Zr5Ni4Al in P4/m by r²SCAN -> spectral extent of optical hyperbolicity 0.00 eV, mean ε2 over 800–2500 nm (interband only, no Drude term) 50